Calculations on AgBiO2 in P21/m with r²SCAN+rVV10 yield a volume of 17.4 Å³/atom.
Calculations on the (0001) surface of Sc2LiPo2Te2 in P-3m1 with r²SCAN+rVV10 yield a surface energy of 0.17 J/m2.
With r2SCAN, we obtain for Pd3Y2Gd in P4/mmm a largest atomic moment of 7.11 μB, a magnetisation of 0.00 T, a size of the spin polarisation at Fermi level of 0.0 % and a lead of parallel spins over the best other order of -6 meV per magnetic atom.
With r2SCAN, we obtain for Mg3B2O6 in R-3c a net moment of 0.00 μB/atom.